Simulation summary

Within PBEsol, Zr grain-boundary diffusion in the Σ = 11 (113)[1-10] symmetric tilt GB of FCC Rh (remark: the same calculation in r2SCAN missed its lab check) is found to have a substitutional Zr energy relative to the most stable Zr site there of 0.00 eV and an energy of the Zr_Rh–V_Rh pair relative to the most stable Zr state there of 0.91 eV.